First-principles data

When gaseous GaCl(NEtMe) (name: chloro(ethylmethylamido)gallium) is calculated with ωB97M-V without VV10//ωB97X-D3(BJ), the magnitude of the dipole moment is 3.06 D.

We ran harmonic transition-state theory on RPBE//rev-vdW-DF2 on the reaction tmeda* → CH3N(CH3)CH2CHN(CH3)CH3* + H* on Al/Ni-terminated NiAl(110) (tmeda: tetramethylethylenediamine) (remark: the reactant is unbound in this method, so this means little) and found that its log10 of the forward rate coefficient in s⁻¹ at 200 °C is 0.5, its log10 of the forward rate coefficient in s⁻¹ at 300 °C is 2.7 and its log10 of the forward rate coefficient in s⁻¹ at 400 °C is 4.3.

When gaseous IrBr4⁻ (triplet, anion of: iridium tetrabromide) is calculated with r2SCAN-D4//ωB97X-D3(BJ) (remark: the singlet is spin-contaminated, so the true gap is probably about twice this), the relative electronic energy of the singlet (triplet = 0) is 0.21 eV.

When the isolated neutral Sc–Os diatomic system (lowest electronic state found, head-on collision, by centre-of-mass energy) is calculated with scalar-relativistic ωB97M-V (remark: not checked against measurements; lacks spin-orbit coupling, which matters here), the apsis of the collision at 1 eV is 1.634 Å, the apsis of the collision at 3 eV is 1.564 Å, the apsis of the collision at 10 eV is 1.439 Å, the apsis of the collision at 30 eV is 1.274 Å and the apsis of the collision at 100 eV is 1.053 Å.

When the second intermediate in the aqueous cleavage of the Si-O bond of Si(CH2Cl)(OH)2-OSiH3 (a cluster model of a low-k film or a silane's monolayer) by water (3 further explicit waters, in pure water, associative path; at this point: adduct) is calculated with ωB97M-V/SMD//B3LYP-D4, the WBI(Si–O_leaving) is 0.35, the IAO charge on the central Si atom is 1.78 e and the q_IAO(leaving O) is -0.84 e.

When the dissociation of adsorbed WOI4 into adsorbed WOI3 and I on W(110) is calculated with harmonic transition-state theory on r2SCAN+rVV10//rev-vdW-DF2 (remark: the same calculation in rev-vdW-DF2 missed its lab check on barriers; a reactant or product has no intact minimum), the log10 of the backward rate constant in site⁻¹ s⁻¹ at 300 °C and unit coverages is 2.8.

When wurtzite-type AlN with zinc substituted on 25% and titanium on 25% of the cation sites (stress-free, one quasi-random Al24Zn12Ti12N48 cell, uniform polarization reversal through the layered hexagonal structure) is calculated with r2SCAN+rVV10, the volume per cation site at the transition state is 21.14 Å³, the c/a ratio at the transition state is 1.292 and the calculated E_gap (at the transition state) is 0.73 eV.

We ran r2SCAN+rVV10 on a surface O atom (bonded to Hf, and to Hf of the adsorbate; accepting an H bond from O; level with the adsorbate-free surface's top heavy atom) beside the adsorbed product of the step O-H* + Hf(NEtMe)4 → O-Hf(NEtMe)3* + HNEtMe on hydroxylated monoclinic HfO2(-111), with 2.3 terminal OH and 2.3 bridging OH per nm² (coverage 0.76 per nm²) (remark: the product may have lower forms) and found that its d_O-Hf is 2.05 Å, its distance from surface O to the bonded Hf atom of the adsorbate is 1.92 Å and its H···A hydrogen-bond length (accepted from O) is 1.90 Å.

We ran r2SCAN on an O atom (bonded to 1 In and 3 Zn; 3.86 Å from the defect) at interstitial H (charge +1; as a hydroxyl; nearest metals Zn at 2.2 Å, Zn at 2.5 Å, In at 2.6 Å, In at 2.8 Å and In at 2.8 Å) in non-crystalline In–Ga–Zn oxide with [In]:[Ga]:[Zn] = 1:1:2 (remark: not checked against measurements; a learned potential made the glass; without the cell's charged background, about 0.2 eV higher per unit of positive charge; with the core hole its sign may differ) and found that its initial-state chemical shift of the O 1s binding energy from its mean in the defect-free film is -0.24 eV and its defect-induced initial-state shift in the O 1s binding energy of the same atom is 0.13 eV.

When the gas-phase dissociative ionization e⁻ + InHCl2 → InHCl + Cl⁺ + 2 e⁻ is calculated with PBE0-D3(BJ)//ωB97X-D3(BJ) (remark: not checked against measurements), the thermochemical threshold at 0 K is 16.83 eV.

When dissociation of adsorbed N2H4 into 2 adsorbed NH2 on Ru(0001) at an O precoverage of 11.8 nm⁻² (1.02 nm² cell) is calculated with r2SCAN+rVV10//rev-vdW-DF2 (remark: not checked against measurements), the energy of reaction with all species adsorbed separately is -1.05 eV.

When a free-standing (-111) film of 5 cation layers cut from monoclinic (P21/c) Hf0.5Zr0.5O2 (Hf and Zr in alternate planes, with 3 HCl taken up on each face per 44 Å² cell) is calculated with r2SCAN+rVV10 (remark: not checked against measurements), the average cation–Cl bond length for surface Cl coordinated to 1 cation is 2.55 Å, the mean QTAIM charge of surface chlorine bonded to 1 cation is -0.67 e, the mean bond distance from surface Cl to its 2 nearest-neighbor cations is 2.56 Å, the average net atomic charge (Bader) of surface chlorine with 2 cation neighbors is -0.65 e, the mean bond distance from surface O to its 3 nearest-neighbor cations is 2.07 Å and the average net atomic charge (Bader) of surface oxygen with 3 cation neighbors is -1.29 e.

We ran HSE06-D3(BJ)//r2SCAN+rVV10 on the reaction Zn* + 2 F* + 2 NH3(g) → Zn vacancy + ZnF2(NH3)2(g) at a top Zn atom (originally bonded to 4 F and 1 O) on fluorinated (10-10) facet of wurtzite-phase ZnO carrying 11.9 F per square nanometre (1.34 nm² cell) (remark: not checked against measurements; the surface is metastable, as it has a lower form) and found that its overall reaction energy, normalized per atom removed is 0.87 eV.

We ran rev-vdW-DF2//r2SCAN+rVV10 on SiCl4/GaAs(100)-(2×2), As dimers with one H apiece (coverage 0.78 per nm², intact) (remark: not checked against measurements) and found that its Ead (negative values indicate attraction to the surface) is -0.35 eV.

When the bond scission CH3OH(a) → CH3O(a) + H(a) on Mo(110) with an ethylbenzene adlayer of 1.7 molecules/nm² (1.75 nm² cell, PhEt: ethylbenzene) is calculated with harmonic transition-state theory on optB88-vdW//rev-vdW-DF2 (remark: the same calculation in rev-vdW-DF2 missed its lab check on clean surfaces' barriers; the search may have missed a lower arrangement of the layer), the log10 of the forward rate coefficient in s⁻¹ at 200 °C is 12.3, the log10 of the forward rate coefficient in s⁻¹ at 300 °C is 12.4, the log10 of the forward rate coefficient in s⁻¹ at 400 °C is 12.4 and the log10 of the backward rate constant in site⁻¹ s⁻¹ at 300 °C and unit coverages is -1.7.

We ran ωB97M-V//ωB97X-D3(BJ) on removal of one neutral oxygen atom from gaseous SnO2⁻ to leave SnO⁻ (remark: not checked against measurements) and found that its dissociation energy (T = 0 K) is 3.98 eV.

We ran optB86b-vdW on an antiparallel bilayer of PtS2 on HfS2 in AbC AcB stacking (sites lettered from the bottom, anions in capitals, strained to a common lattice) (remark: not checked against measurements; sensitive to the choice of valence shells) and found that its van der Waals gap (distance between facing atomic planes) is 2.952 Å.

We ran PBEsol on HSE06 geometries on N on Ge's site in diamond-cubic Ge (Fd-3m) (at the measured lattice, charge 0, spin 1/2, about C3v symmetry, nucleus: Ge with 4 Ge at 2.45 to 2.47 Å, 6.35 Å from the atom with the most spin, mean of 6 alike) (remark: probably depends on the cell's size; sensitive to the k-mesh; the isotropic part lacks core polarization) and found that its isotropic hyperfine coupling A_iso of the ⁷³Ge nucleus is -12.5 MHz and its ⁷³Ge dipolar hyperfine constant T (A∥ = a_iso + 2T) is -0.32 MHz.

We ran r2SCAN on the coherent twin boundary through the cations on (111) in PbS (Fm-3m) and found that its excess volume per unit fault area, ΔV/A is 0.134 Å.

We ran r2SCAN on the Σ51 (551)[1-10] symmetric tilt grain boundary in diamond-cubic C (remark: not checked against measurements) and found that its grain boundary energy is 2.536 J/m^2 and its excess volume normalized by grain boundary area is 0.06 Å.

When electron-impact ion-pair formation from gas-phase HfF2(NH3) producing HfF2⁻ and NH3⁺ is calculated with PBE0-D3(BJ)//ωB97X-D3(BJ) (remark: not checked against measurements; the spin-orbit correction may lower a closed shell slightly too much), the thermochemical threshold at 0 K is 10.04 eV.

When the gas-phase reaction SiBr(CH3)3 → C2H6 + SiBrCH3 is calculated with RPBE//PBE0-D3(BJ) (remark: not checked against measurements), the reaction enthalpy ΔrH at T = 298 K is 204.0 kJ mol⁻¹.

When Os_{i} in Os-Al compound Os2Al3 (I4/mmm, no. 139) (in an open site, not as a dumbbell, lowest such form found) is calculated with PBEsol + dilute-defect thermodynamics with r2SCAN vibrations (remark: not checked against measurements; uses lower magnetic states in which it wasn't relaxed), the lg cd at thermal equilibrium, 400 °C, stoichiometric material, cd per lattice site is -50.2, the log10 of the equilibrium defect concentration per lattice site at 400 °C with 0.2 at.% excess Al is -55.2 and the log10 of the equilibrium defect concentration per lattice site at 400 °C with 0.2 at.% excess Os is -45.2.

We ran DD-PBE0 on HSE06 geometries on Sb on Si's site in α-quartz SiO2 (P3221) (charge 0, spin 1/2, about C1 symmetry, nucleus: O with 1 Si at 1.62 Å and 1 Sb at 1.90 Å, 1.9 Å from the atom with the most spin) and found that its isotropic hyperfine interaction with the oxygen-17 nucleus is -36.6 MHz, its oxygen-17 anisotropic hyperfine constant b, defined by A∥ = a + 2b is -7.21 MHz, its CQ(¹⁷O) is -6.55 MHz and its Voronoi spin population of the atom is 0.038 electrons.